DFT results

1. a 5-layer stack of WS2 in AbA CaC AbA CaC AbA stacking, sites lettered from the bottom, anions in capitals: optB86b-vdW (remark: not checked against measurements) in-plane lattice parameter a constrained to the monolayer value 3.168 angstrom, interlayer E_bind (per interface) 25.10 meV/Å^2, out-of-plane potential difference (top minus bottom, in vacuum) 0.0 mV, out-of-plane 2D polarisation (positive upwards) 0.000 pC/m
2. 5-layer stack of MoS2 in AbA BcB AbA BcB CaC stacking, sites labeled bottom to top, uppercase for anions and lowercase for cations: rev-vdW-DF2 (remark: not checked against measurements) in-plane lattice parameter a constrained to the monolayer value 3.163 angstrom, interlayer E_bind (per interface) 22.66 meV/Å^2, out-of-plane potential difference (top minus bottom, in vacuum) -126.0 mV, out-of-plane 2D polarisation (positive upwards) -1.116 pC/m
3. an α-In2Se3-type monolayer of Ga2Se3, at -2% biaxial strain, relaxed from a polar start, fourfold metal below and sixfold above: LDA (remark: not checked against measurements) lattice constant a 3.661 angstrom, vertical distance between the topmost and bottommost atoms 6.33 angstrom, height of the middle anion above the metals' mean 0.366 Å, out-of-plane 2D polarisation (positive upwards) -11.03 pC/m, electrostatic potential difference (top vacuum minus bottom vacuum) -1.246 V, mean in-plane 2D stress (positive if tensile) -2.93 N/m
4. a 3-layer stack of WSi2N4 in AbBcBbA CaAbAaC AbBcBbA stacking, sites lettered from the bottom, anions in capitals: rev-vdW-DF2 (remark: not checked against measurements) in-plane lattice parameter a constrained to the monolayer value 2.909 angstrom, interlayer E_bind (per interface) 23.54 meV/Å^2, out-of-plane potential difference (top minus bottom, in vacuum) 0.0 mV, out-of-plane 2D polarisation (positive upwards) 0.000 pC/m
5. monolayer α-In2Se3, relaxed from a polar start, fourfold metal below and sixfold above: PBEsol (remark: not checked against measurements; another form is lower than the polar one) lattice constant a 4.024 angstrom, vertical distance between the topmost and bottommost atoms 6.74 angstrom, height of the middle anion above the metals' mean 0.429 Å, out-of-plane 2D polarisation (positive upwards) -10.91 pC/m, electrostatic potential difference (top vacuum minus bottom vacuum) -1.232 V
6. a 5-layer stack of WSe2 in AbA BcB CbC BaB AbA stacking, sites lettered from the bottom, anions in capitals: rev-vdW-DF2 (remark: not checked against measurements) in-plane lattice parameter a constrained to the monolayer value 3.299 angstrom, interlayer E_bind (per interface) 22.79 meV/Å^2, out-of-plane potential difference (top minus bottom, in vacuum) -106.5 mV, out-of-plane 2D polarisation (positive upwards) -0.943 pC/m
7. a 5-layer stack of BN in Ab Ba Ac Ca Ac stacking, sites lettered from the bottom, anions in capitals: r2SCAN+rVV10 in-plane lattice parameter a constrained to the monolayer value 2.498 angstrom
8. 4-layer stack of InSe in AbbA CaaC BccB CbbC stacking, sites labeled bottom to top, uppercase for anions and lowercase for cations: r2SCAN+rVV10 in-plane lattice parameter a constrained to the monolayer value 4.005 angstrom
9. an antiparallel bilayer of ZrSe2 sliding from AbC AcB to AbC BaC stacking, at -2% biaxial strain, sites lettered from the bottom, anions in capitals: r2SCAN+rVV10 (remark: not checked against measurements) cell parameter a (kept at the isolated-layer value, including the applied strain) 3.716 angstrom, change in the electrostatic potential discontinuity, top-side minus bottom-side vacuum -155.8 mV, switchable 2D polarisation (half the magnitude of the change in vertical dipole per unit area) 0.690 pC/m, interlayer binding energy per unit area 17.38 meV/Å^2, interlayer slip barrier 12.59 meV per unit cell, interlayer sliding barrier per unit area 1.053 meV/Å^2
10. antiparallel SnS2 bilayer undergoing an interlayer translation from the AbC AcB to the AbC BaC registry, biaxial strain of +2%, stacking sequence read from the bottom up, capital letters denote anions: rev-vdW-DF2 (remark: not checked against measurements) cell parameter a (kept at the isolated-layer value, including the applied strain) 3.750 angstrom, change in the electrostatic potential discontinuity, top-side minus bottom-side vacuum -54.8 mV, switchable 2D polarisation (half the magnitude of the change in vertical dipole per unit area) 0.243 pC/m, monolayer 2D elastic constant C11 61.3 N/m, monolayer 2D elastic constant C12 13.4 N/m
11. a 4-layer stack of GaS in AbbA BccB AbbA BccB stacking, sites lettered from the bottom, anions in capitals: LDA (remark: not checked against measurements) in-plane lattice parameter a constrained to the monolayer value 3.532 angstrom, out-of-plane potential difference (top minus bottom, in vacuum) -22.8 mV, out-of-plane 2D polarisation (positive upwards) -0.202 pC/m